ordered Ge0.5Si0.5O2 (C2/c) was studied in GGA-PBEsol, where its average electron effective mass equals 0.51 m0.

ordered Ge0.2Si0.8 (R3m) was studied in GGA-PBE, where its average electron effective mass equals 0.27 m0.

ZnCd4MgS6 (P3m1) (-1.2% biaxial strain in the (10-10) plane) was studied in GLLB-SC, where its average electron effective mass equals 0.21 m0.

An atomically thin sheet of MoSTe (+2% uniaxial strain along a shortest lattice vector) was studied in r²SCAN, where its average electron effective mass equals 0.58 m0.

Within LDA, Sn4S2TeSe (Pm) (remark: doubtful: the k-points may have missed a band edge, or a crossing of bands) is found to have an average electron effective mass of 0.35 m0.

InSc2Y3N6 (Pm) was studied in GGA-PBEsol, where its average electron effective mass equals 0.24 m0.

SnSi2O6 (C222) (at 7.5 GPa) was studied in GGA-PBE, where its average electron effective mass equals 0.65 m0.

Within mBJ, MgNaKF4 (I4mm) (-1.2% biaxial strain in the (001) plane) is found to have an average electron effective mass of 0.65 m0.

MgCd2ZnTe4 (Cm) (+4.5% shear strain between [100] and [010]) was studied in GGA-PBEsol, where its average electron effective mass equals 0.09 m0.

Within LDA, ordered Zr0.25Ti0.75O2 (P-4m2) (at 16 GPa) is found to have an average electron effective mass of 0.52 m0.

Within LDA, ordered Ge1.5Si1.5N4 (Cc) (+2.4% biaxial strain in the (001) plane) is found to have an average electron effective mass of 0.39 m0.

Within r²SCAN+rVV10, Ge4SSeTe2 (Pm) is found to have an average electron effective mass of 0.22 m0.

Within LDA (VWN), HfGeO4 (Cmmm) is found to have an average electron effective mass of 0.34 m0.

WSnO5 (Pm) (+4.5% shear strain between [001] and [010]) was studied in GGA-PBEsol (remark: doubtful: the cells may differ in a second way, such as a distortion that only some of them made, so their differences needn't come from the stated change), where its average electron effective mass equals 0.55 m0.

CdBeSi2P4 (I-4) was studied in GGA-PBE, where its average electron effective mass equals 0.35 m0.

Within GGA-PBEsol, ZrHfBa2O6 (P4/mmm) is found to have an average electron effective mass of 0.49 m0.